Relaxed structures from a DFT study of these cases:
- interstitial C in VSi2 (P6222)
- off-center C on V's site in VSi2 (P6222)
- C on Si's site in VSi2 (P6222)
- interstitial C next to a vacancy of V in VSi2 (P6222)

They can include metastable forms and reference structures, such as a clean host or a free molecule. Learned potentials proposed many of the starting structures, and made any amorphous part.

A periodic cell (CSi162V80), relaxed in r2SCAN:
243
Lattice="13.5865 0 0 -6.7932 11.7662 0 0 0 18.989" pbc="T T T"
Si 1.101 0.631 1.036
Si 5.637 0.643 1.056
Si 10.191 0.592 1.053
V 3.407 1.962 1.059
V 7.912 1.954 1.058
Si 1.132 3.253 1.065
Si 5.69 3.283 1.054
Si 3.354 4.548 1.055
Si 7.915 4.555 1.052
V -3.347 5.881 1.053
V 1.142 5.89 1.052
V 5.661 5.879 1.058
Si -1.099 7.243 1.058
Si 3.422 7.2 1.058
Si 7.962 7.206 1.054
Si -3.42 8.494 1.064
Si 1.116 8.485 1.058
Si 5.638 8.486 1.063
V -5.66 9.81 1.056
V -1.127 9.81 1.057
V 3.395 9.794 1.054
Si -3.377 11.137 1.053
Si 1.166 11.13 1.059
Si 5.699 11.123 1.099
Si 10.121 3.046 1.203
Si -1.038 4.721 1.217
Si -0.031 1.33 3.116
V 2.257 0.008 3.16
Si 4.533 1.28 3.166
Si 9.064 1.255 3.173
Si 11.409 2.526 3.165
Si 2.26 2.643 3.163
Si 6.796 2.641 3.167
V 0.016 3.904 3.201
V 4.536 3.922 3.161
V 9.069 3.919 3.174
Si -2.283 5.207 3.203
Si 2.265 5.193 3.166
Si 6.8 5.193 3.164
Si 0.006 6.572 3.179
Si 4.531 6.558 3.166
Si 9.062 6.565 3.163
V -2.267 7.848 3.169
V 2.263 7.84 3.169
V 6.802 7.829 3.166
Si -4.528 9.119 3.171
Si -0.001 9.125 3.167
Si 4.532 9.115 3.17
Si -2.267 10.493 3.165
Si 2.266 10.475 3.17
Si 6.798 10.477 3.182
V 4.526 11.739 3.197
V -0.001 11.761 3.167
Si 3.42 0.639 5.275
Si 7.948 0.635 5.281
Si 12.498 0.636 5.278
V 1.136 1.955 5.279
V 5.663 1.959 5.276
V 10.193 1.958 5.276
Si -1.163 3.281 5.289
Si 3.375 3.28 5.273
Si 7.902 3.275 5.28
Si 10.219 4.543 5.29
Si 1.163 4.556 5.284
Si 5.69 4.558 5.275
V -1.134 5.878 5.28
V 3.399 5.881 5.277
V 7.931 5.877 5.273
Si -3.422 7.202 5.278
Si 1.11 7.203 5.284
Si 5.637 7.202 5.275
Si -1.105 8.481 5.278
Si 3.423 8.477 5.28
Si 7.952 8.48 5.277
V -3.397 9.805 5.275
V 1.131 9.8 5.279
V 5.662 9.802 5.283
Si -5.685 11.132 5.279
Si -1.158 11.125 5.277
Si 3.37 11.124 5.286
Si 1.108 0.637 7.389
Si 5.635 0.637 7.387
Si 10.165 0.638 7.387
V -1.131 1.958 7.397
V 3.398 1.959 7.388
V 7.925 1.958 7.39
Si 1.16 3.278 7.387
Si 5.689 3.281 7.386
Si 10.216 3.277 7.392
Si -1.156 4.558 7.39
Si 3.371 4.557 7.385
Si 7.902 4.557 7.385
V -3.396 5.881 7.385
V 1.132 5.88 7.388
V 5.662 5.881 7.385
Si -1.108 7.204 7.388
Si 3.423 7.201 7.388
Si 7.952 7.201 7.385
Si -3.422 8.482 7.386
Si 1.106 8.481 7.389
Si 5.637 8.478 7.387
V -5.66 9.801 7.385
V -1.132 9.803 7.386
V 3.398 9.802 7.388
Si -3.37 11.127 7.385
Si 1.159 11.126 7.388
Si 5.687 11.127 7.386
V 6.794 -0.001 9.496
Si 0.003 1.274 9.498
Si 4.53 1.277 9.496
Si 9.057 1.274 9.496
Si 2.267 2.644 9.496
Si 6.793 2.644 9.496
Si 11.321 2.643 9.496
V 0.002 3.921 9.495
V 4.53 3.921 9.496
V 9.057 3.921 9.495
Si -2.264 5.2 9.494
Si 2.266 5.198 9.495
Si 6.793 5.198 9.494
Si 0.001 6.567 9.495
Si 4.53 6.564 9.496
Si 9.059 6.567 9.493
V -2.264 7.845 9.495
V 2.265 7.843 9.496
V 6.794 7.842 9.495
Si -4.528 9.121 9.493
Si 0 9.121 9.496
Si 4.53 9.119 9.496
Si -2.264 10.489 9.495
Si 2.265 10.487 9.496
Si 6.794 10.486 9.494
V -4.527 11.765 9.496
V 4.529 11.764 9.495
Si 3.423 0.64 11.605
Si 7.951 0.639 11.605
Si 12.479 0.637 11.603
V 1.132 1.962 11.605
V 5.661 1.962 11.605
V 10.189 1.96 11.602
Si -1.158 3.281 11.597
Si 3.371 3.285 11.606
Si 7.9 3.283 11.603
Si 1.158 4.561 11.604
Si 5.687 4.561 11.604
Si 10.215 4.564 11.598
V -1.132 5.884 11.6
V 3.396 5.883 11.606
V 7.925 5.885 11.601
Si -3.422 7.208 11.602
Si 1.106 7.206 11.605
Si 5.635 7.206 11.604
Si -1.107 8.485 11.604
Si 3.422 8.482 11.605
Si 7.951 8.486 11.601
V -3.397 9.807 11.603
V 1.132 9.805 11.605
V 5.661 9.805 11.604
Si -5.687 11.128 11.604
Si -1.158 11.129 11.605
Si 3.37 11.126 11.605
Si 1.105 0.641 13.712
Si 5.635 0.64 13.714
Si 10.164 0.637 13.713
V -1.133 1.963 13.706
V 3.394 1.962 13.714
V 7.927 1.963 13.715
Si 1.157 3.284 13.714
Si 5.684 3.285 13.714
Si 10.218 3.288 13.698
Si -1.152 4.555 13.693
Si 3.368 4.563 13.717
Si 7.892 4.567 13.705
V -3.398 5.885 13.71
V 1.13 5.884 13.715
V 5.658 5.884 13.713
Si -1.105 7.207 13.71
Si 3.42 7.207 13.716
Si 7.942 7.21 13.704
Si -3.426 8.486 13.71
Si 1.106 8.483 13.714
Si 5.631 8.485 13.714
V -5.663 9.807 13.713
V -1.134 9.806 13.714
V 3.396 9.806 13.713
Si -3.371 11.128 13.712
Si 1.159 11.128 13.714
Si 5.685 11.128 13.711
V 2.262 0.001 15.819
V 6.796 0.007 15.825
Si -0.007 1.257 15.822
Si 4.529 1.282 15.822
Si 9.062 1.274 15.827
Si 2.262 2.646 15.819
Si 6.792 2.646 15.82
Si 11.311 2.64 15.8
V -0.01 3.934 15.822
V 4.528 3.924 15.828
V 9.052 3.912 15.795
Si -2.234 5.218 15.778
Si 2.258 5.202 15.829
Si 6.792 5.2 15.821
Si -0.002 6.576 15.827
Si 4.529 6.567 15.825
Si 9.048 6.589 15.805
V 2.26 7.842 15.827
V -2.261 7.855 15.816
V 6.793 7.851 15.822
Si -4.529 9.135 15.822
Si 0.002 9.127 15.822
Si 4.527 9.125 15.827
Si -2.263 10.496 15.824
Si 2.262 10.486 15.823
Si 6.786 10.49 15.824
V 4.528 11.76 15.822
Si 10.077 4.782 17.755
Si 3.425 0.64 17.933
Si 7.961 0.635 17.936
V 1.144 1.958 17.926
V 5.662 1.964 17.931
V 10.218 1.954 17.922
Si -1.019 3.042 17.862
Si 3.37 3.284 17.936
Si 7.906 3.281 17.929
Si 1.15 4.548 17.944
Si 5.688 4.562 17.934
V -1.175 5.891 17.929
V 3.401 5.882 17.934
V 7.917 5.895 17.933
Si 1.095 7.203 17.937
Si 5.634 7.207 17.936
Si -3.428 7.264 17.929
Si -1.104 8.493 17.927
Si 3.417 8.476 17.935
Si 7.941 8.491 17.932
V -3.394 9.809 17.933
V 1.131 9.803 17.939
V 5.655 9.815 17.947
Si -5.68 11.127 17.928
Si -1.155 11.132 17.934
Si 3.37 11.125 17.928
Si 12.443 0.65 17.99
C 11.281 3.955 18.972
